1. H interstitial near the amorphous HfO<sub>2</sub>/amorphous InGaZnO<sub>4</sub> interface, host a-HfO<sub>2</sub>, depth from interface 2: 3.7 Å, bonded neighbors: 1 O at q = +1, 2 Hf at q = -1, Fermi level: VBM of a-InGaZnO<sub>4</sub>, reservoir: H<sub>2</sub> molecules: DFT (r2SCAN) (remark: one site in one model; its depth differs with its charge; not checked against measurements) E<sub>f</sub> (q = -1) 3.43 eV
2. gaseous Nb(O)Me3, name: trimethyloxoniobium: binary-encounter-Bethe (BEB) theory on Hartree-Fock orbitals with an ωB97M-V threshold (remark: not checked against measurements; Hartree-Fock's electronic state may differ from DFT's) total ionization cross section at an incident electron energy of 12 eV 0.457 Å², total ionization cross section at an incident electron energy of 15 eV 1.65 Å², total ionization cross section at an incident electron energy of 20 eV 5.10 Å², total ionization cross section at an incident electron energy of 30 eV 9.81 Å², total ionization cross section at an incident electron energy of 50 eV 13.7 Å², total ionization cross section at an incident electron energy of 70 eV 14.6 Å²
3. cubic indium(III) phosphide (InP) (F-43m, cubic), (110) antiphase boundary, offset in-plane from the ideal structure, biaxially tensile-strained by 2% parallel to the plane, fault separation d = 29 Å: HSE06 on r²SCAN geometries (remark: not checked against measurements; a shift away from the gap comes only from the repetition) computed narrowing of the energy gap E<sub>g</sub> 0.337 eV, ΔE<sub>VBM</sub> (E<sub>VBM</sub> minus that of the perfect crystal) 0.361 eV, CBM shift relative to the perfect crystal 0.025 eV
4. amorphous InGaZnO4 of low density (4.75 g/cm³), 24 In atoms, defect-free, quenched sample 3: r²SCAN with semicore states (remark: such values missed their lab check, which had only other elements; a learned potential made the glass) average magnitude of the ¹¹⁵In quadrupole coupling constant C_Q over all In atoms 225 MHz, magnitude of the ¹¹⁵In quadrupole coupling constant C_Q averaged over the 3 atoms with 4 O nearest neighbors 323 MHz, magnitude of the ¹¹⁵In quadrupole coupling constant C_Q averaged over the 17 atoms with 5 O nearest neighbors 213 MHz, magnitude of the ¹¹⁵In quadrupole coupling constant C_Q averaged over the 4 atoms with 6 O nearest neighbors 207 MHz
5. wurtzite ZnO (P63mc), Pb on Zn's site, charge 0, atom: O with 4 Zn at 1.98 to 2.00 Å, 3.3 Å from the defect: DFT (r2SCAN) QTAIM atomic charge of O in the ground state -1.28 e, Bader charge difference Δq of O (defective minus pristine crystal) -0.01 e
6. free-standing (100) slab of polar orthorhombic (Pca21) HfO<sub>2</sub> with 6 cation layers, polar axis ∥ c, biaxial strain ε = -3%, uncapped: PBEsol on r²SCAN+rVV10 geometries (remark: not checked against measurements) surface energy per unit area (mean of both faces, relative to the equally strained crystal) 1.7 J/m2, total energy referenced to the zero-strain bulk monoclinic phase (space group P21/c) 554.5 meV per cation, E<sub>bulk</sub>(parent crystal, same strain) − E<sub>bulk</sub>(monoclinic P21/c, unstrained) 138.9 meV per cation, magnitude of the vacuum-level offset between the two faces 0.00 eV
7. pristine Cu(111), HfCl4 adsorbed on a full inhibitor layer of methanesulfonic acid (bound by MeSO3H → CH3SO3* + ½ H2; 5.4 per nm²), less one molecule per cell,, supercell area 1.48 nm², p<sub>gas</sub> = 10 Pa: transition-state theory on optB88-vdW//r²SCAN+rVV10 (remark: not checked against measurements; the inhibitors move aside, over an unknown barrier; the reference layer relaxed to a lower form; with estimated vibrations) log10 θ<sub>eq</sub> of the intact molecule at 250 °C, neglecting reactions 0.0
8. the gas-phase reaction Ti(NEtMe)4 → TiH(NEtMe)3 + MeN=CHMe: transition-state theory on PBE0-D3(BJ) (remark: not checked against measurements) lg(k∞/s⁻¹) at T = 200 °C -9.1, lg(k∞/s⁻¹) at T = 300 °C -5.3, lg(k∞/s⁻¹) at T = 400 °C -2.6
9. otherwise H-covered Si(110), reaction BCl3(g) → BCl2* + Cl* (dissociative adsorption) at two bonded surface atoms (bare Si and bare Si), 1.25 nm² cell: transition-state theory on HSE06-D3(BJ)//r²SCAN+rVV10 with a ωB97M-V cluster correction (remark: r2SCAN+rVV10 missed its lab check on barriers; a barrierless path may exist) log10 of the rate constant in s⁻¹ from the adsorbed state at 800 °C 11.8, log10 of the rate constant in s⁻¹ from the adsorbed state at 1000 °C 11.9
10. gas-phase ion-pair formation e⁻ + Rh(allyl)(CO)2 → Rh(allyl)(CO)⁻ + CO⁺ + e⁻: PBE0-D3(BJ)//ωB97X-D3(BJ) (remark: not checked against measurements) 0 K thermochemical limit for the reaction 15.10 eV
11. gas-phase reaction Al(N(CH3)2)2(MeCp) → AlH(N(CH3)2)2 + cyclo[C(CH2)CHCHCHCH]: optB88-vdW//PBE0-D3(BJ) (remark: not checked against measurements) enthalpy change for the reaction at 298 K 142.9 kJ mol⁻¹
12. clean Mo(110) surface versus an a-SiO<sub>2</sub> surface with 4.1 OH groups per nm², initial uptake of MoCl5 after the inhibitor 1-hexyne (100 Pa; a layer with a one-molecule gap in each cell wherever it stays), under 10 Pa of precursor: transition-state theory on r²SCAN+rVV10 (no better than guessing on published processes) (remark: this method missed its lab check on sticking probabilities; first steps on ideal surfaces, not a film's selectivity; one patch of a glass that a learned potential made; the limits are for a further step that takes 1 s or no time; the slab has a lower form; this approach missed its lab check on selectivity; uptake on Mo(110) is rough; uptake on SiO2 may be too low) log10 uptake-rate ratio, Mo(110) over SiO<sub>2</sub>, at 400 °C (lower bound) -1.1, log10 uptake-rate ratio, Mo(110) over SiO<sub>2</sub>, at 550 °C (lower bound) -3.4, log10(uptake rate on Mo(110) / uptake rate on SiO<sub>2</sub>) at 400 °C, upper limit 1.5, log10(uptake rate on Mo(110) / uptake rate on SiO<sub>2</sub>) at 550 °C, upper limit 1.3
13. gas-phase reaction SbH2(NHtBu) → SbH2 + NHtBu: a collision-limit estimate on PBE0-D3(BJ) (remark: not checked against measurements) maximum possible log10 k∞ at 200 °C, k∞ in s⁻¹ -5.7, maximum possible log10 k∞ at 300 °C, k∞ in s⁻¹ -1.4, maximum possible log10 k∞ at 400 °C, k∞ in s⁻¹ 1.6
14. cubic gallium(III) arsenide (GaAs) (F-43m, cubic), relaxed [100] tensile loading at a fixed hydrostatic pressure of 8 GPa, with the pressurized crystal as the stress and strain reference: DFT (r2SCAN) lateral strain ε<sub>lat</sub> normal to the plane containing the load axis and [010] at 1% longitudinal tensile strain -0.4 %, lateral strain ε<sub>lat</sub> normal to the plane containing the load axis and [010] at 2.5% longitudinal tensile strain -0.9 %, lateral strain ε<sub>lat</sub> normal to the plane containing the load axis and [010] at 5% longitudinal tensile strain -1.7 %, lateral strain ε<sub>lat</sub> normal to the plane containing the load axis and [010] at 7.5% longitudinal tensile strain -2.4 %, lateral strain ε<sub>lat</sub> normal to the plane containing the load axis and [010] at 10% longitudinal tensile strain -3.1 %, lateral strain ε<sub>lat</sub> normal to the plane containing the load axis and [010] at 12.5% longitudinal tensile strain -3.7 %
15. gaseous SiCl2(C2H4), name: dichloro(ethylene)silicon: B2GP-PLYP-D3(BJ)//ωB97X-D3(BJ) (remark: not checked against measurements) vertical ionization potential 9.44 eV, adiabatic ionisation potential (AIP) 8.49 eV, adiabatic EA (anion rearranges during geometry optimization) 0.65 eV, VDE of the rearranged anion 2.70 eV
16. wet-etch step in which aqueous HF<sub>2</sub>⁻ breaks the Si-O bond of the SiO<sub>2</sub> cluster model Si(OSiH<sub>3</sub>)(OH)<sub>2</sub>-OH, 3 extra explicit H2O, [etchant] = 1 M, associative pathway: ωB97M-V/C-PCM//B3LYP-D4 (remark: this method missed its lab check) Gibbs free energy of the product complex relative to the separated reactants at 25 °C -0.3 kJ mol⁻¹